Computed values

- Na2CuSnCl6 (R3), at 2 GPa: LAK electronic DOS in a window of about ±0.2 eV centered on the Fermi energy 0.208 states/eV per atom
- Fe2Pt3Ni3 (Cm): PBEsol electronic DOS in a window of about ±0.2 eV centered on the Fermi energy 1.014 states/eV per atom, near-EF spin polarization -45.46 %, largest local magnetic moment (spin contribution) 2.802 Bohr magnetons
- PbSnCd2Se4 (R3m), constrained to the PbSnZn2Se4 lattice: PBEsol electronic DOS in a window of about ±0.2 eV centered on the Fermi energy 0.070 states/eV per atom
- TcF6 (P-31m): rev-vdW-DF2 electronic DOS in a window of about ±0.2 eV centered on the Fermi energy 1.709 states/eV per atom
- Ag2SnGeTe4 (Fmm2): LDA electronic DOS in a window of about ±0.2 eV centered on the Fermi energy 0.138 states/eV per atom
- Ag5Pd3Al (Imm2), ε_biax = -2.4% in the (010) plane: OFR2 electronic DOS in a window of about ±0.2 eV centered on the Fermi energy 0.281 states/eV per atom
- Ru8Si (I4/mmm), uniaxial strain ∥ [110]: +2.4%: HSE06 electronic DOS in a window of about ±0.2 eV centered on the Fermi energy 0.638 states/eV per atom, E_strain 8.545 meV/atom, axial stress under uniaxial loading (tensile positive) 8.593 GPa
- CrCo2Ge (P4/mmm), +1.6% biaxial strain in the (110) plane: r2SCAN electronic DOS in a window of about ±0.2 eV centered on the Fermi energy 0.412 states/eV per atom, mean carrier speed at the Fermi energy 2.881 10⁵ m/s, near-EF spin polarization 71.76 %, largest local magnetic moment (spin contribution) 2.321 Bohr magnetons, E_strain 5.122 meV/atom, average in-plane stress (tensile positive) 4.476 GPa
- BaNiS3 (P63/mmc): LDA electronic DOS in a window of about ±0.2 eV centered on the Fermi energy 0.352 states/eV per atom
- CrCo2Ir2ZnGa2 (P4mm): HSE06 electronic DOS in a window of about ±0.2 eV centered on the Fermi energy 0.497 states/eV per atom, near-EF spin polarization 28.20 %, largest local magnetic moment (spin contribution) 2.999 Bohr magnetons
- V2AlC MAX phase (P63/mmc), ε_biax = -2.4% in the (11-20) plane: r2SCAN electronic DOS in a window of about ±0.2 eV centered on the Fermi energy 0.511 states/eV per atom, E_strain 17.32 meV/atom, average in-plane stress (tensile positive) -9.938 GPa
- Ta5Cu (C2/m): r2SCAN electronic DOS in a window of about ±0.2 eV centered on the Fermi energy 0.782 states/eV per atom
- MnAuPd (I4mm): rSCAN (remark: not the ground state) electronic DOS in a window of about ±0.2 eV centered on the Fermi energy 0.425 states/eV per atom, mean carrier speed at the Fermi energy 6.174 10⁵ m/s, near-EF spin polarization -33.21 %, largest local magnetic moment (spin contribution) 3.936 Bohr magnetons
- MoRuAl (P-6m2): r2SCAN electronic DOS in a window of about ±0.2 eV centered on the Fermi energy 0.628 states/eV per atom, mean carrier speed at the Fermi energy 5.083 10⁵ m/s, polycrystalline shear modulus in the Voigt-Reuss-Hill approximation 74.08 GPa, Young's modulus (Voigt–Reuss–Hill average) 200.7 GPa, single-crystal elastic constant C11 373.1 GPa, single-crystal elastic constant C12 234.9 GPa
- ScPtCuSn (F-43m): r2SCAN electronic DOS in a window of about ±0.2 eV centered on the Fermi energy 0.325 states/eV per atom, mean carrier speed at the Fermi energy 5.365 10⁵ m/s, polycrystalline shear modulus in the Voigt-Reuss-Hill approximation 28.39 GPa, Young's modulus (Voigt–Reuss–Hill average) 79.70 GPa, single-crystal elastic constant C11 146.5 GPa, single-crystal elastic constant C12 133.0 GPa
- Zn2LaAuTe4 (P2/m), at 1 GPa: r2SCAN (remark: doubtful: the cell's symmetry or starting geometry may have kept it from a lower structure) electronic DOS in a window of about ±0.2 eV centered on the Fermi energy 0.139 states/eV per atom